With LDA, we obtain for a rutile cell of 8 TiO2 formula units with 2 Ti replaced with Y and 1 O atom removed (energetically preferred among sampled configurations, (110) thin film coherent with IrO2, P1 structure, axes a ≤ b of the rutile parent cell) (remark: not checked against measurements; the rutile cell may be better seen as another phase, as it has trigonal-prismatic sites; the rutile cell is partly reconstructed; for one orientation of the dopants; the film keeps a shear from its dopants' order) a unit cell parameter a of 4.334 Å, a cell length b of 4.823 Å and a lattice parameter c of 3.145 Å.

With PBEsol, we obtain for layered hexagonal (held flat) GaN with Ca on 16.7% of the cation sites and Ti on 16.7% of the cation sites (clamped to the wurtzite phase's (0001) plane at +2% biaxial strain, one quasi-random Ga32Ca8Ti8N48 cell) (remark: not checked against measurements) an a lattice parameter of 3.366 Å and a lattice constant c of 4.750 Å.

With LDA, we obtain for wurtzite ZnO with Mn on 25% of the cation sites (stress-free, one quasi-random Zn36Mn12O48 cell) (remark: not checked against measurements; an electronic state is unsure) an a lattice parameter of 3.212 Å and a lattice constant c of 5.198 Å.

Calculations on h-BN-like GaN with 8.33% Cr substitution on the cation sublattice, layers constrained to be planar (no applied stress, one SQS realization with cell contents Ga44Cr4N48) with r2SCAN+rVV10 (remark: not checked against measurements) yield an a lattice parameter of 3.323 Å and a lattice constant c of 4.622 Å.

Calculations on layered hexagonal phase of AlN containing calcium at 8.33% and titanium at 8.33% of the cation sites, constrained to stay flat (film constrained in plane to the (0001) net of the wurtzite phase, equibiaxial strain -3%, alloy modeled by one Al40Ca4Ti4N48 SQS) with PBEsol (remark: not checked against measurements) yield an a lattice parameter of 3.092 Å and a lattice constant c of 4.659 Å.

Calculations on Mg/Mo co-doped zinc-blende GaN (12.5% Mg and 4.17% Mo, as fractions of cation sites) (no applied stress, one SQS realization with cell contents Ga40Mg6Mo2N48) with r²SCAN (remark: not checked against measurements) yield an a lattice parameter of 4.539 Å.

With r2SCAN+rVV10, we obtain for rock salt AlN with Zn on 25% of the cation sites and Sn on 25% of the cation sites (stress-free, one quasi-random Al24Zn12Sn12N48 cell) (remark: not checked against measurements) an a lattice parameter of 4.270 Å.

With PBEsol, we obtain for layered hexagonal phase of AlN containing strontium at 8.33% and zirconium at 8.33% of the cation sites, constrained to stay flat (no applied stress, one SQS realization with cell contents Al40Sr4Zr4N48) (remark: not checked against measurements) an a lattice parameter of 3.419 Å and a lattice constant c of 4.332 Å.

Calculations on wurtzite Zn0.67Mg0.33O with Be on 4.17% of the cation sites (stress-free, one quasi-random Zn30Mg16Be2O48 cell) with r²SCAN (remark: not checked against measurements) yield an a lattice parameter of 3.224 Å and a lattice constant c of 5.137 Å.

With LDA, we obtain for the 8-formula-unit SrZrO3 perovskite supercell with 1 Al substituted for Zr and 1 F for O (stress-free P1 cell, most stable ordering found, pseudocubic frame with a ≤ b ≤ c) (remark: not checked against measurements) a unit cell parameter a of 4.017 Å, a cell length b of 4.021 Å, a lattice parameter c of 4.035 Å, a formula-unit volume of 65.17 Å3, a mean angle subtended at a shared anion by adjacent octahedral cations of 156.3 deg and a maximum absolute deviation of the lattice angles α, β, γ from 90° of 0.2 deg.

Calculations on wurtzite GaN co-doped with Mg (12.5% of cation sites) and Sn (12.5% of cation sites) (no applied stress, one SQS realization with cell contents Ga36Mg6Sn6N48) with HSE06 (remark: not checked against measurements) yield an a lattice parameter of 3.247 Å and a lattice constant c of 5.245 Å.

Calculations on sphalerite-type GaN with As on 4.17% of the anion positions (σ = 0, Ga48N46As2 supercell) with r²SCAN (remark: not checked against measurements) yield an a lattice parameter of 4.546 Å.

With r2SCAN+rVV10, we obtain for Mg/V co-doped zinc-blende AlN (25% Mg and 12.5% V, as fractions of cation sites) (no applied stress, one SQS realization with cell contents Al30Mg12V6N48) (remark: not checked against measurements) an a lattice parameter of 4.456 Å.

Calculations on (Gd, H) co-doped anatase TiO2 (1 Gd_Ti + 1 H_i in 16 f.u.) (lowest in energy of the arrangements tried, cell shape and volume relaxed, space group P1, parent anatase cell axes with a ≤ b) with LDA (remark: not checked against measurements) yield a unit cell parameter a of 3.758 Å, a cell length b of 3.758 Å, a lattice parameter c of 9.690 Å, a formula-unit volume of 34.21 Å3 and a maximum absolute deviation of the lattice angles α, β, γ from 90° of 0.4 deg.

With r2SCAN+rVV10, we obtain for ZrO2:(Y,Mo) in the polar Pca2₁ phase, on 6.25% and 3.12% of cation sites respectively (no applied stress, one SQS realization with cell contents Zr29Y2MoO64) (remark: not checked against measurements) an a lattice parameter of 5.283 Å, a b-axis length of 5.074 Å and a lattice constant c of 5.096 Å.

Calculations on cubic zinc-blende GaN with 8.33% of the cations substituted by Fe (no applied stress, one SQS realization with cell contents Ga44Fe4N48) with r2SCAN+rVV10 (remark: not checked against measurements; an electronic state is unsure) yield an a lattice parameter of 4.494 Å.

Calculations on layered hexagonal (held flat) Al0.75Sc0.25N with Si on 6.25% of the cation sites and compensating vacancies on 2.08% of the cation sites (clamped to the wurtzite phase's (0001) plane at -3% biaxial strain, one quasi-random Al32Sc12Si3N48 cell) with r2SCAN+rVV10 (remark: not checked against measurements) yield an a lattice parameter of 3.116 Å and a lattice constant c of 4.719 Å.

With PBEsol, we obtain for HfO2:(Ga,V) in the polar Pca2₁ phase, on 9.38% and 9.38% of cation sites respectively (no applied stress, one SQS realization with cell contents Hf26Ga3V3O64) (remark: not checked against measurements) an a lattice parameter of 5.264 Å, a b-axis length of 4.970 Å and a lattice constant c of 5.019 Å.

Calculations on polar o-Hf0.5Zr0.5O2 with 12.5% of the cations replaced by Pr and 3.12% of the O sites left vacant as compensation (no applied stress, one SQS realization with cell contents Hf14Zr14Pr4O62) with PBEsol (remark: not checked against measurements) yield an a lattice parameter of 5.279 Å, a b-axis length of 5.096 Å and a lattice constant c of 5.150 Å.

With PBEsol, we obtain for perovskite NaTaO3 ((111) film at +2% biaxial strain, space group P21/c, pseudocubic axes a ≤ b ≤ c) (remark: not checked against measurements) a unit cell parameter a of 3.923 Å, a cell length b of 3.923 Å, a lattice parameter c of 3.930 Å, a formula-unit volume of 60.46 Å3, a mean angle subtended at a shared anion by adjacent octahedral cations of 161.1 deg and a maximum absolute deviation of the lattice angles α, β, γ from 90° of 1.3 deg.

With LDA, we obtain for Be+Ge co-substituted rocksalt GaN (cation-site fractions: 4.17% Be, 4.17% Ge) (no applied stress, one SQS realization with cell contents Ga44Be2Ge2N48) (remark: not checked against measurements) an a lattice parameter of 4.181 Å.

Calculations on zinc blende GaN with Li on 16.7% of the cation sites and Nb on 16.7% of the cation sites (stress-free, one quasi-random Ga32Li8Nb8N48 cell) with LDA (remark: not checked against measurements) yield an a lattice parameter of 4.518 Å.

Calculations on rock salt AlN with Ti on 2.08% of the cation sites and C on 2.08% of the anion sites (stress-free, one quasi-random Al47TiCN47 cell) with LDA (remark: not checked against measurements) yield an a lattice parameter of 4.020 Å.

Calculations on Ca+Ge co-substituted rocksalt AlN (cation-site fractions: 16.7% Ca, 16.7% Ge) (no applied stress, one SQS realization with cell contents Al32Ca8Ge8N48) with r2SCAN+rVV10 (remark: not checked against measurements) yield an a lattice parameter of 4.241 Å.

Calculations on layered hexagonal phase of GaN containing magnesium at 25% and tungsten at 8.33% of the cation sites, constrained to stay flat (no applied stress, one SQS realization with cell contents Ga32Mg12W4N48) with r²SCAN (remark: not checked against measurements) yield an a lattice parameter of 3.405 Å and a lattice constant c of 4.584 Å.

With r2SCAN+rVV10, we obtain for co-substituted layered hexagonal AlN (no buckling allowed) with Hf at a cation fraction of 2.08% and C at an anion fraction of 2.08% (no applied stress, one SQS realization with cell contents Al47HfCN47) (remark: not checked against measurements) an a lattice parameter of 3.301 Å and a lattice constant c of 4.161 Å.

Calculations on Be+Ge co-substituted rocksalt GaN (cation-site fractions: 12.5% Be, 12.5% Ge) (no applied stress, one SQS realization with cell contents Ga36Be6Ge6N48) with LDA (remark: not checked against measurements) yield an a lattice parameter of 4.173 Å.

Calculations on layered hexagonal phase of AlN containing calcium at 4.17% and tin at 4.17% of the cation sites, constrained to stay flat (no applied stress, one SQS realization with cell contents Al44Ca2Sn2N48) with r²SCAN (remark: not checked against measurements) yield an a lattice parameter of 3.336 Å and a lattice constant c of 4.221 Å.

With PBEsol, we obtain for HfO2:(Y,W) in the polar Pca2₁ phase, on 6.25% and 3.12% of cation sites respectively (no applied stress, one SQS realization with cell contents Hf29Y2WO64) (remark: not checked against measurements) an a lattice parameter of 5.240 Å, a b-axis length of 5.033 Å and a lattice constant c of 5.057 Å.

With r2SCAN+rVV10, we obtain for RP-structured Ba5Hf4O13 (I4/mmm symmetry, relaxed to zero stress, a ≤ b along the ideal RP parent axes) a unit cell parameter a of 4.163 Å, a cell length b of 4.163 Å, a lattice parameter c of 38.391 Å and a formula-unit volume of 332.66 Å3.

With r²SCAN, we obtain for layered hexagonal phase of GaN containing zinc at 12.5% and tungsten at 4.17% of the cation sites, constrained to stay flat (no applied stress, one SQS realization with cell contents Ga40Zn6W2N48) (remark: not checked against measurements) an a lattice parameter of 3.318 Å and a lattice constant c of 4.766 Å.

Calculations on polar orthorhombic (Pca21) Hf0.5Zr0.5O2 with Si on 6.25% of the cation sites and Ce on 6.25% of the cation sites (stress-free, one quasi-random Hf14Zr14Si2Ce2O64 cell) with r2SCAN+rVV10 (remark: not checked against measurements) yield an a lattice parameter of 5.292 Å, a b-axis length of 5.061 Å and a lattice constant c of 5.072 Å.